Calculated properties

We ran HSE06 + transition-state theory with r²SCAN prefactors on an O vacancy holding one H in amorphous In-Ga-Zn oxide (In:Ga:Zn = 2:1:2) (mean over sites) (remark: a learned potential made the glass; not checked against measurements; in r2SCAN it would probably ionise first at some sites) and found that its base-10 logarithm of the transition-state-theory rate (per second) for metal-bound H to hydroxyl conversion over the lowest barrier, q = +1, 100 °C is -2.4 and its base-10 logarithm of the transition-state-theory rate (per second) for metal-bound H to hydroxyl conversion over the lowest barrier, q = +1, 250 °C is 2.0.

We ran binary-encounter-Bethe (BEB) theory on G0W0 levels//ωB97X-D3(BJ) on gaseous InMe2 (name: dimethylindium) (remark: not checked against measurements) and found that its total electron impact ionisation cross-section at 50 eV is 11.2 Å², its total electron impact ionisation cross-section at 70 eV is 11.7 Å², its total electron impact ionisation cross-section at 100 eV is 11.2 Å², its total electron impact ionisation cross-section at 200 eV is 8.93 Å², its total electron impact ionisation cross-section at 500 eV is 5.33 Å² and its total electron impact ionisation cross-section at 1000 eV is 3.27 Å².

We ran RPBE//rev-vdW-DF2 on the reaction Ti(N(CH3)2)2Cl2* → Ti(N(CH3)2)2Cl* + Cl* on Al-terminated γ-TiAl(110) precovered with 5.8 C2H5 per nm² (cell cross-section 1.37 nm^2) (remark: the barrier may be too high, as the path starts above the reactants' lowest state; the surface itself rearranges; may include the slab's own magnetism; the program warned about an electronic state; the layer rearranges into a higher form than its reference, and a lower one may exist; may include a further rebuilding of the surface) and found that its transition-state energy referenced to the vapour-phase reactant is 2.63 eV.

We ran r2SCAN on Au at the coincidence interface of Cu(111) with Ta-terminated trigonal Ta2N(0001) (one solute atom per 0.72 nm², matched at 13:9 surface cells, rotated by 13.9°, Ta2N strained by -1.2% and -1.2%) (remark: not checked against measurements; an idealized interface, with no sites tried inside the Ta2N) and found that its segregation energy at the most stable site, relative to a substitutional site in bulk Cu (negative = favorable segregation) is -0.15 eV.